Computed values

| Formula | Symmetry | Theory | Result |
|---|---|---|---|
| La₂GeBr₂ | C2/m | MACE-MPA-0+D3(BJ) (machine-learned potential) | Voigt–Reuss–Hill shear modulus 9.27 GPa; Young's modulus (Voigt–Reuss–Hill average) 24.15 GPa; Poisson's ratio from the Hill-averaged bulk and shear moduli 0.303 |
| MgNiP | P4/nmm | MACE-MPA-0 (machine-learned potential) | Voigt–Reuss–Hill shear modulus 41.07 GPa; Young's modulus (Voigt–Reuss–Hill average) 109.0 GPa; second-order elastic constant C11 173.5 GPa; second-order elastic constant C12 57.72 GPa; second-order elastic constant C13 78.88 GPa; second-order elastic constant C33 170.1 GPa |
| Nb8Al | Fmmm | PET-MAD-S 1.6 (machine-learned potential) | Voigt–Reuss–Hill shear modulus 32.73 GPa; Young's modulus (Voigt–Reuss–Hill average) 90.63 GPa; Poisson's ratio from the Hill-averaged bulk and shear moduli 0.384 |
| BaSr3Ni2O8 | Amm2 | PET-OMat-S (machine-learned potential) | Voigt–Reuss–Hill shear modulus 45.08 GPa; Young's modulus (Voigt–Reuss–Hill average) 116.4 GPa; highest Gamma-point phonon wavenumber of the calculated cell 492.6 1/cm; Ba₂NiO₄–Sr₂NiO₄ mixing energy (I4/mmm endmembers as reference) 11.41 meV/atom; Poisson's ratio from the Hill-averaged bulk and shear moduli 0.291; polycrystalline longitudinal elastic wave velocity vl 5.284 km/s |
| In₂Ga₄PSb₅ | P3m1 | SG4 | Voigt–Reuss–Hill shear modulus 23.83 GPa; Young's modulus (Voigt–Reuss–Hill average) 61.64 GPa; second-order elastic constant C11 79.96 GPa; second-order elastic constant C12 35.96 GPa; second-order elastic constant C13 27.56 GPa |
| Zn₈InGa₃Mg₄ | P1̄ | PET-OMAD-S (machine-learned potential) | Voigt–Reuss–Hill shear modulus 12.24 GPa; Young's modulus (Voigt–Reuss–Hill average) 33.98 GPa; highest Gamma-point phonon wavenumber of the calculated cell 278.0 1/cm; Poisson's ratio from the Hill-averaged bulk and shear moduli 0.388; polycrystalline longitudinal elastic wave velocity vl 3.398 km/s; polycrystalline shear wave velocity 1.456 km/s |
| Pd7Sn8 | P2/m | PET-MAD-S 1.6 (machine-learned potential) | Voigt–Reuss–Hill shear modulus 32.85 GPa; Young's modulus (Voigt–Reuss–Hill average) 87.34 GPa; Poisson's ratio from the Hill-averaged bulk and shear moduli 0.329; polycrystalline longitudinal elastic wave velocity vl 3.728 km/s; polycrystalline shear wave velocity 1.881 km/s; θD^el 230.5 K |
| Zr₃Nb₂MoN₆ | P6̄m2 | PET-OMAD-S (machine-learned potential) | Voigt–Reuss–Hill shear modulus 131.1 GPa; Young's modulus (Voigt–Reuss–Hill average) 337.8 GPa; second-order elastic constant C11 445.1 GPa; second-order elastic constant C12 172.1 GPa; second-order elastic constant C13 179.4 GPa; second-order elastic constant C33 440.7 GPa |